DFT results

When the (100) surface of LiGaSSe in Pmn21 (7.8 Å film) is calculated with DFT-PBEsol, the VBM depth below vacuum is 6.0 eV.
When a neutral Sn interstitial in scrutinyite-type tin(IV) oxide (O-rich case, periodic cell with 48 atoms) is calculated with LAK (remark: doubtful: it includes the strain energy of another functional's geometry), the ΔE_f is 15.2 eV.
When the (0 1 0) facet of CrFeTe2 in Imm2 (film 17.1 angstroms in thickness) is calculated with DFT-PBE, the mean distance to the closest neighbouring atom is 2.634 Å, the film thickness t from the outermost nuclear positions is 17.08 Å and the shortest interatomic distance is 2.382 Å.
We ran DFT-PBEsol on TiTaNb2C2 in P3m1 and found that its cell parameter a is 3.084 Å and its unit cell dimension c is 9.820 Å.
When the (100) surface of HfO2 in Pca21 (7.8 Å film) is calculated with DFT-PBEsol, the surface energy σ is 1.6 J/m².
We ran DFT (r2SCAN) on the (11-20) surface of WC-type NbN in P-6m2 (10.3 Å film) and found that its N(E) within ~0.2 eV of E_F is 0.445 states/eV per atom.
When InGaP2 in P3m1 is calculated with mBJ, the calculated widest DOS gap near the Fermi level E_F is 1.534 eV and the calculated HOMO-LUMO gap is 1.534 eV. Experiment gives Ga0.5In0.5P (alloy, F-43m) a band gap of 1.98 eV.
When HfPtSe2Te2 in Pm is calculated with PBE+D3(BJ), the E_f is -0.6 eV atom⁻¹.
When LiAg in P4/mmm is calculated with DFT-PBE, the calculated E_g is 0.0 eV.
When a neutral Te vacancy (site 4 of 4) in WMo3Te8 in P-6m2 (36-atom cell, from the pure elements) is calculated with rev-vdW-DF2, the ΔE_f is 2.3 eV.
We ran PET-OMat-S (machine-learned potential) on InGa2Al3As2P4 in Cm and found that its compression modulus is 70 GPa.
When neutral antisite Co on the Cu sublattice (next to 8 Al and 3 Co) in CoAgCu2Al6 in P3m1 (pure-element reservoirs, 30-atom supercell) is calculated with DFT-PBEsol (remark: doubtful), the ΔE_f is -0.8 eV.
We ran DFT-PBEsol on Cd4Mg3ZnTe8 in I-4m2 and found that its hole effective mass (harmonic mean over directions) is 0.239 m_e and its mixing energy relative to CdZnTe2 and CdMgTe2 in the P-4m2 structure is 3.784 meV/atom.
When an atomically thin sheet of CaAsTe3 in R-3 (3 monolayers) is calculated with HSE06@PBE, the calculated direct band gap is 1.167 eV.
We ran DFT-PBE on a P-for-C substitution in Ti5C2N3 in C2/m (1 out of 6) and found that its N(E) within ~0.4 eV of E_F is 0.361 states/eV per atom.
We ran DFT-PBE on GeSi3C3Sn in P3m1 and found that its N(E) within ~0.4 eV of E_F is 0.152 states/eV per atom.
We ran vdW-DF on the (1 0 0) facet of TaWN2 in Imm2 (film 5.8 angstroms in thickness) and found that its work function is 4.3 eV.
When NbMo2 in P-3m1 is calculated with DFT-PBE, the cell parameter a is 4.516 Å, the unit cell dimension c is 2.792 Å, the D_calc is 9.590 g/cm³, the mean distance to the closest neighbouring atom is 2.764 Å and the shortest interatomic distance is 2.758 Å.
When the (1 1 0) facet of RuRhCo2 in P4/mmm (film 5.6 angstroms in thickness) is calculated with MACE-MPA-0 (machine-learned potential), the surface energy σ is 2.4 J/m².
We ran DFT-PBE on yttrium orthoniobate (YNbO4) in P2_1 (remark: without LO-TO splitting) and found that its ω_max(Γ) is 738 cm-1. When YNbO4 (M fergusonite (monoclinic), C2/c) is measured, the highest zone-centre phonon is 832 cm⁻¹ (Raman-active modes only, Raman spectroscopy).
We ran DFT (r2SCAN) on Sb substituting for Zn in Mg2ZnO3 in P-3m1 (1 in 6) and found that its calculated widest DOS gap near the Fermi level E_F is 1.893 eV and its calculated HOMO-LUMO gap is 0.000 eV.
When the (0 1 0) facet of Fe2CoPt in Immm (film 6.4 angstroms in thickness) is calculated with DFT-PBE, the N(E) within ~0.2 eV of E_F is 1.043 states/eV per atom, the spin polarisation in the vicinity of the Fermi level is -71.43 % and the highest spin moment of any atom is 2.931 μB.
When ordered Mg0.5Cd0.5S in P3m1 is calculated with r2SCAN+D4, the calculated direct band gap is 2.527 eV.
We ran DFT (r2SCAN) on the (1 1 0) facet of europium sulphide (EuS) in Fm-3m (film 6.1 angstroms in thickness) and found that its net spin moment is 3.5 μB per atom.
When ZrScHg6 in P-6m2 is calculated with r2SCAN+D3(BJ), the N(E) within ~0.4 eV of E_F is 0.511 states/eV per atom.
When a Sn-for-Bi substitution in a sheet of LaBiO2I2 (1 out of 4) is calculated with DFT-PBE, the substitution energy E_sub is 0.8 eV.
When a neutral Ni vacancy (site 1 of 2) in Ni3Sn in Pmmn (32-atom cell, Sn-rich) is calculated with PET-OMAD-S (machine-learned potential), the ΔE_f is 0.6 eV.
When an In-for-Ti substitution in thorium titanate (ThTi2O6) in C2/c (with 12.5% indium) is calculated with DFT (r2SCAN) (remark: doubtful: the cells may differ in a second way, such as a distortion that only some of them made, so their differences needn't come from the stated change), the highest spin moment of any atom is 0.203 μB.
When the (100) surface of Sc3In2N5 in C2/m (4.6 Å film) is calculated with PET-MAD-S 1.6 (machine-learned potential), the surface energy σ is 2.7 J/m².
We ran MS2 on a Te-for-Cl substitution in H4CoO2Cl2 in C2/m (with 25% tellurium) and found that its M_tot per cell is 5 μB and its highest spin moment of any atom is 2.420 μB.
We ran WC on the neutral Mg vacancy (site 2 of 2) in Mg4GeSiO8 in P3m1 (calculated in a cell of 28 atoms) and found that its M_tot per cell is 2 μB and its highest spin moment of any atom is 0.338 μB.
We ran DFT-PBEsol on ZrTiSi2 in P21/m and found that its N(E) within ~0.2 eV of E_F is 0.299 states/eV per atom.